Calculated properties

Nd<sub>4</sub>Zr<sub>3</sub>O<sub>12</sub> (P-1, #2) by r²SCAN shifted to the HSE06 gap (remark: 4f levels left out) -> onset of direct absorption at 1 per μm 5.77 eV, calculated onset above band gap 0.12 eV, onset of direct absorption at 10 per μm 6.17 eV, direct absorption at 589 nm 0.00 per μm, efficiency of an ideal solar cell 0.5 μm thick by direct absorption 0.0 %
Rb<sub>2</sub>B<sub>2</sub>S<sub>5</sub> (Pnma, #62) by r²SCAN+rVV10 shifted to the HSE06 gap -> onset of direct absorption at 1 per μm 3.95 eV, calculated onset above band gap 0.03 eV, onset of direct absorption at 10 per μm 4.17 eV, direct absorption at 589 nm 0.00 per μm, efficiency of an ideal solar cell 0.5 μm thick by direct absorption 0.0 %
C<sub>15</sub>H<sub>13</sub>Br<sub>4</sub>NO<sub>4</sub> (P-1, #2) by r²SCAN+rVV10 shifted to the HSE06 gap -> onset of direct absorption at 1 per μm 3.32 eV, calculated onset above band gap 0.01 eV, onset of direct absorption at 10 per μm 3.37 eV, direct absorption at 589 nm 0.00 per μm, efficiency of an ideal solar cell 0.5 μm thick by direct absorption 2.2 %
Cs<sub>2</sub>CoBr<sub>2</sub>F<sub>2</sub> (C2/m, #12) by r²SCAN+U+rVV10 shifted to the HSE06 gap -> onset of direct absorption at 1 per μm 5.26 eV, calculated onset above band gap 0.54 eV, onset of direct absorption at 10 per μm 5.88 eV, direct absorption at 589 nm 0.00 per μm, efficiency of an ideal solar cell 0.5 μm thick by direct absorption 0.0 %
Tl<sub>2</sub>TcClF<sub>5</sub> (I4mm, #107) by r²SCAN shifted to the HSE06 gap -> onset of direct absorption at 1 per μm 3.94 eV, calculated onset above band gap 0.07 eV, onset of direct absorption at 10 per μm 5.07 eV, direct absorption at 589 nm 0.00 per μm, efficiency of an ideal solar cell 0.5 μm thick by direct absorption 0.0 %
Li<sub>2</sub>GaBS<sub>4</sub> (I-4, #82) by r²SCAN shifted to the HSE06 gap -> onset of direct absorption at 1 per μm 4.79 eV, calculated onset above band gap 0.76 eV, onset of direct absorption at 10 per μm 4.95 eV, direct absorption at 589 nm 0.00 per μm, efficiency of an ideal solar cell 0.5 μm thick by direct absorption 0.0 %
NaLaCl4 (C2/c) by r²SCAN+rVV10 shifted to the HSE06 gap -> onset of direct absorption at 1 per μm 6.14 eV, calculated onset above band gap 0.10 eV, onset of direct absorption at 10 per μm 6.22 eV, direct absorption at 589 nm 0.00 per μm, efficiency of an ideal solar cell 0.5 μm thick by direct absorption 0.0 %
strontium zinc oxysulfide (Pca2<sub>1</sub>, #29) by r²SCAN shifted to the HSE06 gap -> onset of direct absorption at 1 per μm 3.56 eV, calculated onset above band gap 0.06 eV, onset of direct absorption at 10 per μm 4.42 eV, direct absorption at 589 nm 0.00 per μm, efficiency of an ideal solar cell 0.5 μm thick by direct absorption 1.1 %
RbAgBe<sub>2</sub>F<sub>6</sub> (C2/c, #15) by r²SCAN shifted to the HSE06 gap -> onset of direct absorption at 1 per μm 5.96 eV, calculated onset above band gap 0.66 eV, onset of direct absorption at 10 per μm 8.40 eV, direct absorption at 589 nm 0.00 per μm, efficiency of an ideal solar cell 0.5 μm thick by direct absorption 0.0 %
Be<sub>3</sub>(PO<sub>4</sub>)<sub>2</sub>·2H<sub>2</sub>O (C2/c, #15) by r²SCAN shifted to the HSE06 gap -> onset of direct absorption at 1 per μm 8.83 eV, calculated onset above band gap 0.92 eV, onset of direct absorption at 10 per μm 9.49 eV, direct absorption at 589 nm 0.00 per μm, efficiency of an ideal solar cell 0.5 μm thick by direct absorption 0.0 %
Hg<sub>2</sub>ReO<sub>5</sub>(OH) (Cm, #8) by r²SCAN+rVV10 shifted to the HSE06 gap -> onset of direct absorption at 1 per μm 4.12 eV, calculated onset above band gap 0.28 eV, onset of direct absorption at 10 per μm 4.88 eV, direct absorption at 589 nm 0.00 per μm, efficiency of an ideal solar cell 0.5 μm thick by direct absorption 0.0 %
In<sub>2</sub>GaF<sub>5</sub> (P4/mmm, #123) by r²SCAN shifted to the HSE06 gap -> onset of direct absorption at 1 per μm 4.00 eV, calculated onset above band gap 0.24 eV, onset of direct absorption at 10 per μm 4.33 eV, direct absorption at 589 nm 0.00 per μm, efficiency of an ideal solar cell 0.5 μm thick by direct absorption 0.0 %
Gd3NbO7 (C2221) by r²SCAN shifted to the HSE06 gap -> onset of direct absorption at 1 per μm 4.70 eV, calculated onset above band gap 0.36 eV, onset of direct absorption at 10 per μm 5.21 eV, direct absorption at 589 nm 0.00 per μm, efficiency of an ideal solar cell 0.5 μm thick by direct absorption 0.0 %
NH<sub>4</sub>B<sub>6</sub>PO<sub>10</sub>(OH)<sub>4</sub>·H<sub>2</sub>O (P-1, #2) by r²SCAN+rVV10 shifted to the HSE06 gap -> onset of direct absorption at 1 per μm 8.65 eV, calculated onset above band gap 0.74 eV, onset of direct absorption at 10 per μm 9.75 eV, direct absorption at 589 nm 0.00 per μm, efficiency of an ideal solar cell 0.5 μm thick by direct absorption 0.0 %
tellurium trioxide (Pna2<sub>1</sub>, #33) by r²SCAN shifted to the HSE06 gap -> onset of direct absorption at 1 per μm 3.07 eV, calculated onset above band gap 0.38 eV, onset of direct absorption at 10 per μm 3.89 eV, direct absorption at 589 nm 0.00 per μm, efficiency of an ideal solar cell 0.5 μm thick by direct absorption 3.9 %
Rb<sub>2</sub>TlPuCl<sub>6</sub> (P2<sub>1</sub>/c, #14) by r²SCAN+rVV10 shifted to the HSE06 gap -> onset of direct absorption at 1 per μm 4.26 eV, calculated onset above band gap 0.71 eV, onset of direct absorption at 10 per μm 6.11 eV, direct absorption at 589 nm 0.00 per μm, efficiency of an ideal solar cell 0.5 μm thick by direct absorption 0.1 %